DFT results

Mg3CdTe4 (space group P-43m), Ag on Mg's site, an ordered alloy
functional: r²SCAN+rVV10 with HSE06 band edges + a polaron self-interaction correction
remark: spin-orbit coupling matters here, and is left out; less sure for a partly filled d or f shell; may be too deep; the host's gap may be too narrow; this method missed its lab check
acceptor ionization energy (0/-): 0.88 eV
trap depth Ec − Et (0/-): 1.88 eV

H/Al(111) at a coverage of 29.0 atoms/nm², recoil ejection of Al from the surface, kick along the outward normal to the Al atom, which has 6 Al-H and 1 Al-Al bonds to the surface and lies 1.93 Å below the highest atom, 0.83 nm² cell at 0 K, one trajectory after a recoil of 6.317 eV, the departing fragment being the kicked atoms with any ligands that hung on them, less any that have broken away
functional: r²SCAN molecular dynamics
E_kin,n of the outgoing fragment at 8.21 fs: 5.19 eV
E_kin,n of the outgoing fragment at 17.69 fs: 3.94 eV
E_kin,n of the outgoing fragment at 27.1 fs: 3.39 eV
E_kin,n of the outgoing fragment at 37.51 fs: 2.83 eV
E_kin,n of the outgoing fragment at 48.7 fs: 1.88 eV
E_kin,n of the outgoing fragment at 65.25 fs: 0.90 eV

initially pristine MgO (100), with 2.8 O per nm² replaced by S, 1.41 nm² surface cell
functional: r²SCAN+rVV10
valence band maximum of the slab's upper half relative to vacuum: -6.45 eV
conduction band minimum of the slab's upper half relative to vacuum: -1.80 eV

monoclinic HfO2, Sc–vacancy complex (Sc_Hf–V_O), charge +2, spin 1/2, on the O site with 3 Hf at a mean 2.08 Å, about C1 symmetry, nucleus: Hf with 6 O at 2.02 to 2.22 Å, 3.61 Å from the atom with the most spin
functional: DD-PBE0 on HSE06 geometries
remark: the isotropic part lacks core polarization
¹⁷⁷Hf Fermi contact hyperfine interaction: -3.08 MHz
¹⁷⁷Hf dipolar HFC A_dip (A∥ = A_iso + 2A_dip): 0.23 MHz

supported Ag_4 cluster on W(110) with a half-monolayer (2×1) adlayer of O in 3-fold hollows, energetically best arrangement flat on the substrate
functional: r²SCAN+rVV10
d_min(Ag-Ag) in the cluster: 2.56 angstrom
shortest adsorbate–O(surface) distance: 2.32 angstrom
cluster net charge from Bader analysis: 0.30 e
Σm_Hirshfeld over the cluster atoms (spin only): 0.0 Bohr magnetons
E_adh (vs. isolated cluster at its as-adsorbed geometry, positive if bound): 5.15 eV

2H-AlN, Ni interstitial defect (Ni_i), charge state +1, 1 unpaired electron, free-carrier scattering neglected, directionally averaged
functional: HSE06 (partly with r²SCAN force constants) + T-matrix and Boltzmann transport
remark: the same calculation in r2SCAN missed its lab check on dopants that give free carriers; the defect's scattering is probably a little low; leaves out scattering by the defect's spin or reorientation
κph (T = 300 K, n_def = 1 × 10¹⁷ cm⁻³): 338 W/mK
phonon thermal conductivity at room temperature and a defect density of 1 × 10¹⁸ cm⁻³: 323 W/mK
phononic thermal conductivity at room temperature with 1 × 10¹⁹ defects per cubic centimetre: 250 W/mK
lattice thermal conductivity κL (300 K, 1e20 defects/cm³): 115 W/mK
lattice thermal conductivity at room temperature for a defect concentration of 1 × 10²¹ cm⁻³: 32.7 W/mK

yttrium aluminum garnet (Y3Al5O12), Cr-for-Al substitution (Cr_Al), site 16a, first coordination shell 6 × O, average site–O distance 1.92 Å
functional: HSE06
remark: the carriers may be the host's own; a charge may not be stable; this method missed its lab check
lower limit of the stable charge states: -1 e

H-covered diamond(111), neutral S atom on C's site, 0.88 nm² cell
functional: rev-vdW-DF2//r²SCAN+rVV10
remark: r2SCAN+rVV10 missed its lab check; a carrier lies partly on the slab's underside; its electronic state is in doubt; the dopant has lost some of that site's bonds
energy of segregation from the 8th to the 3rd atomic layer (negative when favoured): -1.92 eV